Computed values

1. hexagonal V₂GaC (vanadium gallium carbide) (space group P6₃/mmc, No. 194), (101̄0)-oriented surface, film thickness 10.0 Å: HISS D(E) averaged from about 0.2 eV below to about 0.2 eV above EF 0.414 states/eV per atom